Simulation summary

interstitial H near the orthorhombic HfO$_{2}$(100)/amorphous Al$_{2}$O$_{3}$ interface, 1.5 Å into the orthorhombic HfO2 from interface 1, bonded to 1 Hf + 1 O at charge +1, bonded to 2 Hf at charge -1
functional: HSE06
remark: one site in one model; a metastable level; the H stays a proton, with its electrons on the stack's own atoms; this method missed its lab check; includes rebonding
vertical level above valence band of orthorhombic HfO2 (charge 0 to +1): 3.90 eV
relaxation energy after the vertical transition (charge 0 to +1): 1.56 eV
mass-weighted displacement ΔQ between the charge states (+1/0): 8.2 amu^½ Å